r2SCAN+rVV10 predicts that the (100) facet of Y2BiO2 (space group Cmce) has a γ_surf of 1.28 J/m^2. PBEsol gives the (113) surface of WRe (space group P4/nmm) a γ_surf of 3.56 J/m^2. r2SCAN predicts that the (111) facet of Mg8Pd9Sn8 (space group F-43m) has a γ_surf of 0.94 J/m^2. PBEsol gives the (100) facet of Ag3Cd3In (space group Ama2) a γ_surf of 0.68 J/m^2. r2SCAN gives the (101) facet of SiPO3N (space group P1) (remark: may be polar) a γ_surf of 1.81 J/m^2. r2SCAN+rVV10 predicts that the (011) facet of SiO(SeO3) (space group Pnma) (remark: perhaps lowered by a distortion) has a γ_surf of 0.52 J/m^2. r2SCAN+rVV10 gives the (221) facet of NaSrGe2O6 (space group Fm-3m) a γ_surf of 1.26 J/m^2. r2SCAN+rVV10 predicts that the (01-1) facet of TlCu3In6SiTe13 (space group P1) has a γ_surf of 0.41 J/m^2.